DFT results

| compound | method | result |
|---|---|---|
| monoclinic La2SiO5 (100) with an orthorhombic YF3 (101) overlayer | r2SCAN+rVV10 with HSE06 band edges | VBO (YF3 relative to La2SiO5) -3.31 eV; CBO (YF3 relative to La2SiO5) 0.758 eV |
| cubic LaAlO3 (110) with a cubic InP (110) overlayer | r2SCAN+rVV10 with HSE06 band edges | VBO (InP relative to LaAlO3) 2.60 eV; CBO (InP relative to LaAlO3) -0.888 eV |
| orthorhombic Ca2SnO4 (010) with a cubic MgAl2O4 (111) overlayer | r2SCAN+rVV10 with HSE06 band edges | VBO (MgAl2O4 relative to Ca2SnO4) -1.10 eV; CBO (MgAl2O4 relative to Ca2SnO4) 1.70 eV |
| hexagonal ZnO (0001)A with a hexagonal Al5C3N (0001) overlayer | r2SCAN+rVV10 with HSE06 band edges | VBO (Al5C3N relative to ZnO) 1.67 eV; CBO (Al5C3N relative to ZnO) 1.45 eV |
| P63mc ZnO(10-10) on I-42m Zr3GeO8(001) | r2SCAN+rVV10 with HSE06 band edges | VBO (ZnO relative to Zr3GeO8) 1.19 eV; CBO (ZnO relative to Zr3GeO8) -2.01 eV |
| orthorhombic LaGaO3 (100) with a cubic CuBr (110) overlayer | r2SCAN+rVV10 with HSE06 band edges | VBO (CuBr relative to LaGaO3) 2.65 eV; CBO (CuBr relative to LaGaO3) -0.667 eV |
| tetragonal LaCuOSe (102) with a tetragonal LaCuOS (102) overlayer | r2SCAN+rVV10 with HSE06 band edges | VBO (LaCuOS relative to LaCuOSe) -0.383 eV; CBO (LaCuOS relative to LaCuOSe) -0.150 eV |
| orthorhombic La3TaO7 (100) with a TiO2 (112) [I41/amd] overlayer | r2SCAN+rVV10 with HSE06 band edges | VBO (TiO2 relative to La3TaO7) -2.82 eV; CBO (TiO2 relative to La3TaO7) -4.15 eV |
| tetragonal CdGeAs2 (101) with a tetragonal CdSnP2 (101) overlayer, fit 2 | r2SCAN+rVV10 with HSE06 band edges | VBO (CdSnP2 relative to CdGeAs2) -0.468 eV; CBO (CdSnP2 relative to CdGeAs2) 0.277 eV |
| cubic ZnRh2O4 (110) with a cubic MgO (100) overlayer, fit 2 | r2SCAN+rVV10 with HSE06 band edges | VBO (MgO relative to ZnRh2O4) -0.644 eV; CBO (MgO relative to ZnRh2O4) 3.12 eV |
| hexagonal YSF (0001) with a cubic PbF2 (111) overlayer | r2SCAN+rVV10 with HSE06 band edges | VBO (PbF2 relative to YSF) -1.21 eV; CBO (PbF2 relative to YSF) 0.681 eV |
| orthorhombic Ba3GeO (010) with a cubic SrO (100) overlayer | r2SCAN+rVV10 with HSE06 band edges | VBO (SrO relative to Ba3GeO) -3.71 eV; CBO (SrO relative to Ba3GeO) 0.487 eV |